At the optB88-vdW//rev-vdW-DF2 level, the reaction Ru(CH2CHCHCH2)(PhEt)(g) + 13/2 HCHO(g) → Ru(s) + 6 C2H2(g) + 13/2 CO(g) + 17/2 H2(g) (PhEt: ethylbenzene) (remark: this method missed its lab check, putting depositions too far uphill) shows an electronic reaction energy of 15.95 eV, a reaction free energy with each gas at 1 bar (200 °C) of 4.71 eV, a reaction free energy with each gas at 1 bar (300 °C) of 2.79 eV and a reaction free energy with each gas at 1 bar (400 °C) of 0.86 eV.
At the PBEsol level, rutile-type TiO2 ((101) film strained 25% of the way to the lattice of MoO2, space group P1, the ideal rutile cell's axes, single domain at 0 K and fixed strain) (remark: the same calculation in r2SCAN+rVV10 missed its lab check; its symmetry isn't settled; r2SCAN+rVV10 missed a lab check of how strain shifts anatase's soft mode; undoped rutile TiO2 comes out much too soft) shows a polarization induced by 1 MV/cm (normal to the film, in the softer sense) of 35.65 μC/cm² and an energy density stored at 1 MV/cm (normal to the film, in the softer sense) of 11.98 J/cm³.
According to rev-vdW-DF2//r2SCAN+rVV10, the reaction Co(CO)3(NO) → Co(CO)3* + NO* on clean Cu(111) surface (0.88 nm² cell) (remark: r2SCAN+rVV10 missed its lab check on barriers; a structure isn't fully relaxed) has an activation barrier (from the adsorbed state) of 0.29 eV and a transition-state energy (relative to the separated reactants) of -0.19 eV.
According to r2SCAN, an O atom (bonded to 1 In, 1 Ga and 1 Zn at 1.84 to 2.02 Å) in a-InGaZnO4 (cooling rate 270 K/ps) (defect-free, quenched sample 7) (remark: such values missed their lab check; a learned potential made the glass) has a quadrupole coupling C_Q of ¹⁷O of 5.03 MHz and a field-gradient asymmetry η of 0.31.
At the ωB97X-D3(BJ) level, gaseous Mo(CO)3(PF3)⁻ (doublet, anion of: tricarbonyl(trifluorophosphine)molybdenum) shows a shortest Mo-C distance (center to ligand) of 1.907 Å, a longest Mo-C distance (center to ligand) of 2.025 Å, a Mo-P distance of 2.194 Å, a smallest C-Mo-C angle of 90 degrees, a largest C-Mo-C angle of 170 degrees and a smallest C-Mo-P angle of 84 degrees.
At the harmonic transition-state theory on r2SCAN+rVV10//rev-vdW-DF2 level, the reaction NiCl* → Ni* + Cl* on Al/Ni-terminated NiAl(110) precovered with 6.4 CH per nm² (0.94 nm² cell) (remark: the same calculation in rev-vdW-DF2 missed its lab check on clean surfaces' barriers; the layer rearranges into a lower form than its reference; the surface itself rearranges; the layer has a lower arrangement that the search missed; counts from the reactant's rearranged layer) shows a log10 of the backward rate constant in s⁻¹ (300 °C, per site at unit coverages) of 9.4.
At the r2SCAN level, an In atom (bonded to 6 O; 3.82 Å from the defect) at an O vacancy holding one H (charge +1; as H on metal; the missing O was bonded to 3 In; nearest metals In at 2.1 Å, In at 2.3 Å, In at 3.1 Å, In at 3.7 Å and In at 3.9 Å) in amorphous In2O3 (remark: not checked against measurements; a learned potential made the glass; includes a lasting rearrangement of the glass; without the cell's charged background, about 0.2 eV higher per unit of positive charge; with the core hole its sign may differ) shows an initial-state In 1s binding-energy shift (relative to its element's mean in the defect-free film) of 0.12 eV and an initial-state In 1s binding-energy shift (relative to the same atom without the defect) of 0.02 eV.
At the r2SCAN+rVV10 level, an isolated slab with 6 metal-atom layers built from bulk P42/nmc Hf0.5Zr0.5O2 in the (110) orientation (indexed on a 3.6 × 3.6 × 5.2 Å cell, Hf and Zr in alternate planes, bare) (remark: not checked against measurements) shows an energy of the crystal that it was cut from relative to the bulk monoclinic (P21/c) phase of 94.9 meV per cation.
According to a collision-limit estimate on PBE0-D3(BJ), the gas-phase reaction Te(OH) → Te + OH (remark: not checked against measurements; spin-orbit coupling is treated only roughly) has a log10 of an upper bound on the high-pressure rate constant in s⁻¹ (200 °C) of -11.8, a log10 of an upper bound on the high-pressure rate constant in s⁻¹ (300 °C) of -7.1 and a log10 of an upper bound on the high-pressure rate constant in s⁻¹ (400 °C) of -3.7.
At the optB88-vdW//rev-vdW-DF2 level, H2 dissociation (H2* → 2 H*) on Rh(111) with 1.3 preadsorbed acac ligands per nm² (1.57 nm² cell, acac: acetylacetonate) (remark: not checked against measurements; it may split as it lands) shows a reaction energy (each species adsorbed separately) of -0.52 eV.
At the RPBE//rev-vdW-DF2 level, the surface reaction CHCCHC_ads → CCHCC_ads + H_ads on IrAl(110), Al/Ir termination (remark: not checked against measurements) shows a reaction energy (each species adsorbed separately) of 0.38 eV.
According to r2SCAN+rVV10, wurtzite Al0.75Sc0.25N with Hf on 6.25% of the cation sites and compensating vacancies on 2.08% of the cation sites ((0001) film at -1% biaxial strain, one quasi-random Al32Sc12Hf3N48 cell) (remark: not checked against measurements) has a longitudinal sound speed along c at open circuit of 8.43 km/s.
At the r2SCAN with HSE06 band edges + a polaron self-interaction correction level, B(Ge) in alpha-quartz germanium oxide [P3_121, no. 152] (remark: such peaks were too low in GaN; this method missed its lab check on levels) shows an emission peak if radiative (electron capture at charge 0) of 1.83 eV.
At the r2SCAN on r2SCAN+rVV10 geometries level, a Cl atom (bonded to Ta of the surface) of reacted HCl (split into Cl (on Ta) and H (on Ta)) on bare cubic TaN(100), distorted (coverage 0.65 per nm²) (remark: the thin slab distorts; the surface is metastable, as it has a lower form; other products may be lower) shows a Bader charge of Cl (ground state) of -0.67 e, a Bader charge of Cl (with the core hole, counting its charge) of -0.01 e and an adsorbate's gain of Bader electrons with the core hole (which overstates the charge transfer) of 0.34.
According to LAK on r2SCAN geometries, a Zn atom (neighbours O at 1.91, 1.98, 1.99 and 2.05 Å; H at 2.24 Å; nearest metal Zn at 2.70 Å; 2.24 Å from the defect) at interstitial H (charge 0; as H on metal; nearest metals Zn at 1.7 Å, Zn at 2.0 Å, Zn at 2.2 Å, Zn at 2.7 Å and Zn at 2.8 Å) in amorphous In-Zn oxide (In:Zn = 1:3) (remark: a learned potential made the glass; the structure isn't a minimum in HSE06; this form is never the stable one in HSE06) has a net s spin on the atom (in its PAW sphere) of -0.004 electrons, a net p spin on the atom (in its PAW sphere) of -0.004 electrons and a net d spin on the atom (in its PAW sphere) of 0.005 electrons.
According to LDA, an antiparallel two-layer stack with the lower GaSe layer on AbbA sites and the upper PtSe2 layer on CbA sites (sites lettered from the bottom, anions in capitals, strained to a common lattice) (remark: not checked against measurements) has an energy relative to AbbA BaC stacking of -11.41 meV per unit cell, an interlayer spacing between the facing atomic planes of 2.789 Å, an electrostatic potential step (vacuum above minus below) of -268.3 mV, an interlayer shear mode of rigid layers of 19.8 cm-1 and an interlayer breathing mode of rigid layers of 23.8 cm-1.